skippenite (Bi$_2$Se$_2$Te), -1.5% (0001) biaxial strain | r²SCAN+D3(BJ) | strain energy 3.584 meV per atom | mean in-plane stress (negative in compression) -1.261 GPa
ordered ZnSe$_{0.5}$Te$_{0.5}$ (No. 160), +1% (0001) biaxial strain | r²SCAN | strain energy 1.575 meV per atom | mean in-plane stress (negative in compression) 1.129 GPa
ordered GaSe$_{0.75}$S$_{0.25}$ (No. 186), -1.2% (0001) biaxial strain | rVV10 | strain energy 2.458 meV per atom | mean in-plane stress (negative in compression) -1.349 GPa
Sr2TaNbO7 (Cm), -4.5% biaxial strain in the (001) plane | GGA-PBEsol | strain energy 23.06 meV per atom | mean in-plane stress (negative in compression) -4.774 GPa
Cd$_3$HgS$_2$Se$_2$ (No. 160), +3% biaxial (10-10) strain at constant perpendicular cell length | GGA-PBEsol | strain energy 17.49 meV per atom | mean in-plane stress (negative in compression) 3.299 GPa
Ti-Zn-Ga compound Ti$_3$Zn$_2$Ga (No. 123), +0.75% (001) biaxial strain | PET-OMat-S (machine-learned potential) | strain energy 0.456 meV per atom | mean in-plane stress (negative in compression) 0.597 GPa
ScIn$_2$N$_3$ (scandium indium nitride) (No. 164), -1.5% biaxial (0001) strain at constant perpendicular cell length | GGA-PBEsol | strain energy 8.817 meV per atom | mean in-plane stress (negative in compression) -7.707 GPa
YSc$_3$In$_2$N$_6$ (yttrium scandium indium nitride) (No. 156), +1.5% (10-10) biaxial strain | r²SCAN-L | strain energy 6.339 meV per atom | mean in-plane stress (negative in compression) 5.737 GPa
cassiterite (tin dioxide), +3% biaxial (100) strain at constant perpendicular cell length | GGA-PBEsol | strain energy 28.10 meV per atom | mean in-plane stress (negative in compression) 11.91 GPa
Li$_7$TaO$_6$ (lithium tantalum oxide) (No. 146), +1.2% (0001) biaxial strain | r²SCAN | strain energy 1.510 meV per atom | mean in-plane stress (negative in compression) 2.162 GPa
InAl$_3$PSb$_3$ (No. 160), -1% strain applied along the [11-20] axis | PET-OMAD-S+D3(BJ) (machine-learned potential) | strain energy 0.635 meV per atom | uniaxial stress (tension positive) -0.751 GPa
wurtzite GaN (P63mc), -2.4% uniaxial strain along [1-100] | GFN1-xTB (tight binding) | strain energy 3.457 meV per atom | uniaxial stress (tension positive) -3.547 GPa
Li-Ti-Rh-Pb compound LiTiRhPb (No. 216), -0.5% strain applied along the [001] axis | MS-B86bl | strain energy 0.181 meV per atom | uniaxial stress (tension positive) -0.652 GPa
MgIn$_2$HfO$_6$ (magnesium indium hafnium oxide) (No. 146), under uniaxial strain of -4.5% in the [11-20] direction, other dimensions fixed | SevenNet-l3i5 (machine-learned potential) | strain energy 21.36 meV per atom | uniaxial stress (tension positive) -12.45 GPa
ordered CdSe$_{0.6}$Te$_{0.4}$ (No. 160), -1.5% strain applied along the [0001] axis | r²SCAN | strain energy 1.205 meV per atom | uniaxial stress (tension positive) -0.815 GPa
YNi$_2$Si$_2$ (yttrium nickel silicide) (No. 139), -2% (110) biaxial strain | PET-OMAD-S (machine-learned potential) | strain energy 7.438 meV per atom | mean in-plane stress (negative in compression) -4.305 GPa
K$_2$CaCdSb$_2$ (potassium calcium cadmium antimonide) (No. 115), +1.2% strain applied along the [100] axis | GGA-PBEsol | strain energy 0.630 meV per atom | uniaxial stress (tension positive) 0.500 GPa
zinc-blende cadmium selenide, +3% (111) biaxial strain | WC | strain energy 12.96 meV per atom | mean in-plane stress (negative in compression) 2.417 GPa
half-Heusler ZrIrSb, -3.6% biaxial (001) strain at constant perpendicular cell length | r²SCAN | strain energy 71.04 meV per atom | mean in-plane stress (negative in compression) -16.22 GPa
ordered ZnSe$_{0.125}$Te$_{0.875}$ (No. 156), -2% (10-10) biaxial strain | Stillinger-Weber (force field) | strain energy 6.462 meV per atom | mean in-plane stress (negative in compression) -1.947 GPa
InGaAl2P4 (Cm), -4.5% biaxial strain in the (001) plane | GFN1-xTB (tight binding) | strain energy 35.99 meV per atom | mean in-plane stress (negative in compression) -5.838 GPa
orthorhombic tridymite (silica) (No. 20), -2% (100) biaxial strain | r²SCAN | strain energy 3.543 meV per atom | mean in-plane stress (negative in compression) -1.987 GPa
AgAlSnS$_4$ (silver aluminum tin sulfide) (No. 82), -0.8% (001) biaxial strain | r²SCAN | strain energy 0.300 meV per atom | mean in-plane stress (negative in compression) -0.250 GPa
BaSn2O3 (C2/c), +2.25% shear strain between [001] and [010] | GGA-PBEsol | strain energy 0.592 meV per atom | shear component of the stress tensor 0.431 GPa
InGaAl4N3P3 (Cm), -3% uniaxial strain along [100] | r²SCAN | strain energy 7.690 meV per atom | uniaxial stress (tension positive) -5.131 GPa
Cu$_3$AgCl$_4$ (copper silver chloride) (No. 121), +1.6% biaxial (001) strain at constant perpendicular cell length | MACE-MPA-0+D3(BJ) (machine-learned potential) | strain energy 2.998 meV per atom | mean in-plane stress (negative in compression) 1.401 GPa
CdAlSiN$_3$ (No. 4), -3% (100) biaxial strain | r²SCAN | strain energy 24.48 meV per atom | mean in-plane stress (negative in compression) -11.58 GPa
RbScO$_2$ (rubidium scandium oxide) (No. 194), under uniaxial strain of +2% in the [1-100] direction, other dimensions fixed | r²SCAN | strain energy 3.984 meV per atom | uniaxial stress (tension positive) 4.267 GPa
VFe$_4$AlSi$_2$ (vanadium iron aluminum silicide) (No. 166), -2.25% biaxial (10-10) strain at constant perpendicular cell length | GGA-PBEsol | strain energy 22.29 meV per atom | mean in-plane stress (negative in compression) -15.80 GPa
ordered NbAs$_{0.125}$P$_{0.875}$ (No. 35), -0.8% (010) biaxial strain | HSE06 | strain energy 2.209 meV per atom | mean in-plane stress (negative in compression) -2.789 GPa
WSe3 (Pm-3m), +1.6% biaxial strain in the (001) plane | GFN1-xTB (tight binding) | strain energy 9.310 meV per atom | mean in-plane stress (negative in compression) 3.024 GPa
Ga$_2$AlP$_3$ (gallium aluminum phosphide) (No. 156), +2% biaxial (0001) strain at constant perpendicular cell length | PBEsol+D3(BJ) | strain energy 10.68 meV per atom | mean in-plane stress (negative in compression) 4.157 GPa